Calculated properties

Crystal	Case	Functional	Result
TS for the homogeneous vapor-phase exchange of ligands that converts NbBr$_5$ and Si$_2$H$_6$ into NbHBr$_4$ and SiH$_3$SiH$_2$Br	along the singlet reaction coordinate	ωB97X-D3(BJ)	Nb···Br separation in the bond undergoing cleavage 2.73 Å; bond order (Mayer) of the Nb–Br bond undergoing cleavage 0.59; Si···H separation in the bond undergoing cleavage 1.77 Å; bond order (Mayer) of the Si–H bond undergoing cleavage 0.29; bond-forming Nb···H distance 1.77 Å; MBO(Nb···H) for the bond being formed 0.60
the gas-phase ligand exchange NbBr5 + AlCl3 → NbBr4Cl + AlBrCl2	-	ωB97X-D3(BJ)	R_Nb–Br (reacting bond in reactant 1) 2.45 Å; first-reactant Mayer bond order for the Nb–Br bond that undergoes reaction 1.16; q$_{Hirshfeld}$(Nb) in the first reactant 0.61 e; length of the reacting Al–Cl bond in the second reactant 2.07 Å; second-reactant Mayer bond order for the Al–Cl bond that undergoes reaction 1.27; Hirshfeld charge on Al in the second reactant 0.54 e
gas-phase ligand exchange between NbBr$_5$ and BH$_3$ to form NbHBr$_4$ and BH$_2$Br	-	ωB97X-D3(BJ)	R_Nb–Br (reacting bond in reactant 1) 2.45 Å; first-reactant Mayer bond order for the Nb–Br bond that undergoes reaction 1.16; q$_{Hirshfeld}$(Nb) in the first reactant 0.61 e; length of the reacting B–H bond in the second reactant 1.20 Å; second-reactant Mayer bond order for the B–H bond that undergoes reaction 0.98; Hirshfeld charge on B in the second reactant 0.18 e
post-reaction complex of the abstraction NbBr$_5$ + SiH$_3$ → NbBr$_4$ + SiH$_3$Br in the gas phase	2S+1 = 2	ωB97X-D3(BJ)	distance between the Nb and Br atoms whose bond is broken in the reaction 2.87 Å; Mayer bond index of the Nb-Br bond that the reaction cleaves 0.35; Si-Br bond distance (bond that forms during the reaction) 2.26 Å; Si-Br Mayer bond order (bond formed by the reaction) 0.98
TS for the homogeneous vapor-phase exchange of ligands that converts NbBr$_5$ and SiH$_2$Cl$_2$ into NbBr$_4$Cl and SiH$_2$BrCl	along the singlet reaction coordinate	ωB97X-D3(BJ)	Nb···Br separation in the bond undergoing cleavage 2.64 Å; bond order (Mayer) of the Nb–Br bond undergoing cleavage 0.71; Si···Cl separation in the bond undergoing cleavage 2.30 Å; bond order (Mayer) of the Si–Cl bond undergoing cleavage 0.69; bond-forming Nb···Cl distance 2.57 Å; MBO(Nb···Cl) for the bond being formed 0.60
reaction intermediate of NbBr$_5$ + Al(CH$_3$)$_2$Cl → NbBr$_4$Cl + Al(CH$_3$)$_2$Br (ligand exchange, gas phase)	in the singlet state, with the new bonds and those yet to be cleaved	ωB97X-D3(BJ)	distance between the Nb and Br atoms whose bond is broken in the reaction 2.69 Å; Mayer bond index of the Nb-Br bond that the reaction cleaves 0.67; distance between the Al and Cl atoms whose bond is broken in the reaction 2.29 Å; Mayer bond index of the Al-Cl bond that the reaction cleaves 0.59; Nb-Cl bond distance (bond that forms during the reaction) 2.56 Å; Nb-Cl Mayer bond order (bond formed by the reaction) 0.63